1. HfO2 in the polar orthorhombic Pca2_1 structure with Y replacing 6.25% of the cations and O vacancies on 1.56% (compensating) and 1.56% (uncompensated) of the O sites, zero stress, one Hf30Y2O62 SQS supercell, best unconstrained minimum-energy path found for switching 32 f.u.: DFT-PBEsol (remark: not checked against measurements; a path that begins at a vacancy wasn't tried) ferroelectric switching barrier 49.0 meV per formula unit
2. VRh (P4/mmm), r2SCAN structure: DFT-r2SCAN (remark: the lattice has imaginary phonons at 295 K in one or more functionals) G/A (ballistic) across (001) 1.22 ×10¹⁵ S/m², G/A (ballistic) across (100) 1.35 ×10¹⁵ S/m², G/A (ballistic) across (110) 1.51 ×10¹⁵ S/m², G/A (ballistic) across (101) 1.43 ×10¹⁵ S/m², G/A (ballistic) across (111) 1.52 ×10¹⁵ S/m²
3. gaseous Ir(MeCp)(cod)⁻, doublet, anion of: (1,5-cyclooctadiene)(methylcyclopentadienyl)iridium: ωB97X-D3(BJ) (remark: the ion is at best metastable) charge on the Ir atom from Hirshfeld population analysis (HPA) 0.18 e, net Hirshfeld charge on the C₅H₄Me ligand -0.54 e, Hirshfeld charge on the 1,5-cyclooctadiene ligand -0.64 e, unpaired spin population on iridium from Hirshfeld analysis 0.57, spin population on the MeCp fragment from Hirshfeld analysis 0.27, Hirshfeld spin population on the 1,5-cyclooctadiene ligand 0.17
4. Al3Sc (Pm-3m), SISF on (111), fault vector 1/3[-1-12], 2% in-plane biaxial tensile strain: PBEsol on r²SCAN geometries (remark: the same calculation in r2SCAN missed its lab check) planar fault energy 167 mJ/m²
5. gaseous ClCO, name: chloroformyl radical: binary-encounter-Bethe (BEB) theory on Hartree-Fock orbitals with an ωB97M-V threshold (remark: not checked against measurements) total electron impact ionisation cross-section at 12 eV 0.102 Å², total electron impact ionisation cross-section at 15 eV 0.454 Å², total electron impact ionisation cross-section at 20 eV 1.48 Å², total electron impact ionisation cross-section at 30 eV 3.32 Å², total electron impact ionisation cross-section at 50 eV 5.05 Å², total electron impact ionisation cross-section at 70 eV 5.56 Å²
6. β-N4Si3, P_{Si}-V_{N}, charge -1, spin 1/2, on the N site with 3 Si at a mean 1.74 Å, about C1 symmetry, nucleus: Si with 4 N at 1.73 to 1.74 Å, 3.14 Å from the atom with the most spin: PBEsol on HSE06 geometries (remark: this charge is never the stable one; the isotropic part lacks core polarization) isotropic hyperfine constant a(²⁹Si) -40.5 MHz, anisotropic HF interaction constant b for ²⁹Si (defined by A∥ = a + 2b) -1.88 MHz
7. the gas-phase dissociation PbI4 → PbI3 + I: r²SCAN-D4//ωB97X-D3(BJ) (remark: not checked against measurements) bond dissociation energy (BDE) at 0 K 1.44 eV
8. S replacing Al at the coincidence heterointerface of RuAl(110) and the Ti-terminated (111) face of TiN, A = 1.64 nm² per solute, coincidence lattice of 13:21 surface meshes, azimuthal rotation 11.3°, TiN strained by 1.7% and -1.2%: DFT-r2SCAN (remark: not checked against measurements; an idealized interface, with no sites tried inside the TiN; the conductor would break within itself first) ΔE_seg (substitutional site in bulk RuAl → TiN fracture surface, < 0 if bound) -2.05 eV
9. a-InZnO (In:Zn = 2:1), O atom (bonded to 2 In and 1 Zn; 3.71 Å from the defect) at an O vacancy (charge +2; the missing O was bonded to 3 In; nearest metals In at 2.1 Å, In at 2.6 Å, In at 3.4 Å, In at 3.5 Å and In at 3.5 Å): DFT-r2SCAN (remark: not checked against measurements; a learned potential made the glass; without the cell's charged background, about 0.2 eV higher per unit of positive charge; with the core hole its sign may differ) initial-state chemical shift of the O 1s binding energy from its mean in the defect-free film -0.18 eV, initial-state O 1s core-level binding energy shift relative to the same atom in the defect-free structure -0.08 eV
10. Si (Fd-3m), Si primary knock-on atom (PKA), primary knock-on atom with 4 bonds to Si, directed along [1 0.31 -0.38], 56° from head-on with a bonded neighbor, aimed 0.2 Å wide of the Si atom 4.5 Å ahead, 144-atom system at 0 K: r²SCAN molecular dynamics (remark: not checked against measurements; may be too low, as the damage wasn't relaxed; from the kinematics of one head-on collision with a free atom) kinematic threshold energy Eth of incident H ions for any lasting lattice damage 123 eV, kinematic threshold energy Eth of incident He ions for any lasting lattice damage 37.6 eV, kinematic threshold energy Eth of incident B ions for any lasting lattice damage 20.4 eV, kinematic threshold energy Eth of incident F ions for any lasting lattice damage 17.0 eV, kinematic threshold energy Eth of incident Ar ions for any lasting lattice damage 16.9 eV, kinematic threshold energy Eth of incident As ions for any lasting lattice damage 20.7 eV
11. amorphous indium gallium zinc oxide with an atomic ratio of In:Ga:Zn = 5:1:3, In atom (neighbours O at 2.05, 2.16, 2.18, 2.29 and 2.38 Å; nearest metal Zn at 3.13 Å; 2.13 Å from the defect) at an O vacancy (charge +1; the missing O was bonded to 4 In; nearest metals In at 1.9 Å, In at 2.1 Å, In at 2.1 Å, In at 2.5 Å and Zn at 3.2 Å): DFT-r2SCAN (remark: a learned potential made the glass; the structure isn't a minimum in HSE06; it may ionize in a larger cell; this form is never the stable one in HSE06) atomic s spin population ρs in the PAW sphere 0.031 electrons, p-projected spin density integrated over the atomic PAW sphere 0.018 electrons, d-projected spin population within the atomic PAW sphere 0.006 electrons
12. amorphous In-Ga-Zn oxide (In:Ga:Zn = 3:1:1), O atom (of a hydroxyl; neighbours Ga at 2.15 Å (which has 5 O), In at 2.16 Å (5 O); H at 0.967 Å; 0.97 Å from the defect) at interstitial H (charge +1; as a hydroxyl; nearest metals Ga at 2.6 Å, In at 2.6 Å, In at 2.6 Å, In at 3.0 Å and Zn at 3.2 Å): r²SCAN ΔSCF (remark: a learned potential made the glass; without the cell's charged background, about 0.2 eV higher per unit of positive charge) O 1s core-level shift (CLS) from the mean O binding energy in the pristine film 1.97 eV